Ca-Pd-Ni compound CaPdNi2 in R-3m, V(Ni)^{0}, 36-atom supercell by HSE12 -> average DOS within approximately ±0.4 eV of the Fermi level 0.210 states/eV per atom, spin polarization around the Fermi energy -5.88 %, M_tot per cell 12.05 μB, highest spin magnetic moment among all atomic sites 0.988 μB